Simulation summary

1. WF<sub>6</sub> on GaN(0001) with 75% of the top-layer Ga atoms bonded to H, undissociated, 0.95 molecules/nm²: r2SCAN+rVV10 (remark: the slab has an unscreened polarization field; a bond of the surface opens) shortest bond from adsorbate F to surface Ga 2.05 Å, shortest bond from adsorbate W to surface H 1.85 Å, largest change in W-F bond length on adsorption 0.142 Å